1. WLiFrO<sub>4</sub> in I-4, No. 82, Cd<sub>Li</sub>, 1 out of 4: PBEsol net spin moment of the cell 1 μB, largest spin moment on one atom 0.249 μB
2. stannite copper zinc germanium sulfide in I-42m, No. 121, Zn-site vanadium, 1 out of 4: LDA (remark: doubtful: the moment doesn't fit the electron count, so bands are partly filled on this k-mesh) net spin moment of the cell 1.741 μB, largest spin moment on one atom 1.553 μB
3. zinc hafnium tin oxide Zn4HfSnO8 in P2/m, N_O (next to 2 Sn and 2 Zn), 1 of 16 replaced: r2SCAN net spin moment of the cell 1 μB, largest spin moment on one atom 0.561 μB
4. Zn<sub>3</sub>MgO<sub>4</sub> in P2<sub>1</sub>/m, No. 11, neutral V<sub>Zn</sub> (site 1 of 3), periodic cell with 32 atoms: PBEsol net spin moment of the cell 1.997 μB, largest spin moment on one atom 0.185 μB
5. stannite-type HgCu<sub>2</sub>SiTe<sub>4</sub>, Pb<sub>Hg</sub>, 1 out of 4: r²SCAN+rVV10 net spin moment of the cell 0.000 μB, largest spin moment on one atom 0.000 μB
6. La<sub>2</sub>STe<sub>2</sub> in Cmc2<sub>1</sub>, No. 36, Sb<sub>Te</sub> (10-fold site), 1 out of 12: r2SCAN net spin moment of the cell 1 μB, largest spin moment on one atom 0.459 μB
7. CoBaP<sub>2</sub>O<sub>7</sub> in P-1, No. 2, Sn<sub>P</sub> (site 2 of 2), 1 out of 8: r²SCAN+rVV10 net spin moment of the cell 13 μB, largest spin moment on one atom 2.864 μB
8. Cs<sub>3</sub>H<sub>2</sub>Br in P-3m1, No. 164, Ba<sub>Cs</sub> (next to 6 H), 1 out of 12: HSE06 (remark: doubtful) net spin moment of the cell 0.000 μB, largest spin moment on one atom 0.000 μB